Computed values

formula & symmetry & case & functional & electron work function [eV] \\
\hline
(10-10) Mn5FeGe3 surface & P6_3/mcm & - & r2SCAN meta-GGA & 4.4 \\
(120) V2SiO4 surface & Imma & - & r2SCAN+U & 3.9 \\
Co4Rh & I4/m & (101) surface & r2SCAN meta-GGA & 4.5 \\
(111) Co2B surface & I4/mcm & - & r2SCAN meta-GGA & 4.7 \\
(201) FeCo2B surface & Pnma & - & r2SCAN meta-GGA & 4.7 \\
(011) HfWO4 surface & P2_1/c & - & r2SCAN meta-GGA & 4.8 \\
(010) CoPd5Si2 surface & P-1 & - & r2SCAN meta-GGA & 4.2 \\
KTiTe2 & R-3m & (11-23) surface & r2SCAN+rVV10 & 3.3 \\